- Hf2NbTe2 in I4/mmm, two-dimensional crystal, layer count 2: LDA (remark: doubtful) density of states within about 0.2 eV of the Fermi level 0.522 states/eV per atom
- Ca2In3 in Fdd2, (100) facet, 8.1 Å thin film: r²SCAN+rVV10+SOC density of states within about 0.2 eV of the Fermi level 0.537 states/eV per atom
- Ta6CrRu in I4/mmm, (100) facet, 11.2 Å thin film: r²SCAN+rVV10 density of states within about 0.2 eV of the Fermi level 0.883 states/eV per atom
- AuSn, slab model of the (110) surface, thickness ~15 Å, Pd replacing the outermost Au atoms: PBEsol density of states within about 0.2 eV of the Fermi level 0.465 states/eV per atom
- HfTaNb2C4 in R3m: PBEsol density of states within about 0.2 eV of the Fermi level 0.301 states/eV per atom, shear modulus (Hill average) 221.1 GPa, Young's modulus (Hill average) 535.3 GPa, elastic constant C11 590.8 GPa, elastic constant C12 146.1 GPa, elastic constant C13 186.2 GPa
- ordered Ba0.5Sr0.5 in Fd-3m, (111) facet, 11.0 Å thin film: PBEsol density of states within about 0.2 eV of the Fermi level 1.680 states/eV per atom
- Ir2PdGa3 in P4/mmm, (101) facet, 5.6 Å thin film: r²SCAN+SOC density of states within about 0.2 eV of the Fermi level 0.445 states/eV per atom
- PdAgF4 in P21/c, (001) facet, 5.6 Å thin film: HISS+SOC (remark: doubtful: a missing or small moment may come from starting with too little spin, or none) density of states within about 0.2 eV of the Fermi level 0.537 states/eV per atom
- Sc6Zr2Ag in P-62m, (10-10) facet, 21.8 Å thin film: WC density of states within about 0.2 eV of the Fermi level 1.399 states/eV per atom
- Nb5Mo4Cu in P4/mmm, (110) facet, 9.1 Å thin film: HSE06 density of states within about 0.2 eV of the Fermi level 0.675 states/eV per atom
- B19 WIr in Pmma, (110) facet, 3.5 Å thin film: vdW-DF-C09 density of states within about 0.2 eV of the Fermi level 0.862 states/eV per atom
- Co3Ni3Cu in P63/m, (10-10) facet, 11.3 Å thin film: LDA density of states within about 0.2 eV of the Fermi level 1.282 states/eV per atom, spin polarisation near the Fermi level -71.08 %, largest spin moment on one atom 1.857 μB
- Au2Zn2In in P4/mbm: HISS+SOC density of states within about 0.2 eV of the Fermi level 0.207 states/eV per atom
- YNi4Sb2 in P42/mnm, (100) facet, 11.1 Å thin film: HSE06 (remark: doubtful: the cells may differ in a second way, such as a distortion that only some of them made, so their differences needn't come from the stated change) density of states within about 0.2 eV of the Fermi level 0.536 states/eV per atom
- HfGe2 (hafnium digermanide) in Cmcm, (100) facet, 7.6 Å thin film: HSE06 density of states within about 0.2 eV of the Fermi level 0.526 states/eV per atom
- MnFeAl2, slab model of the (110) surface, thickness ~8 Å, Ti replacing the outermost Al atoms: PBEsol density of states within about 0.2 eV of the Fermi level 1.084 states/eV per atom, spin polarisation near the Fermi level -29.33 %, largest spin moment on one atom 2.420 μB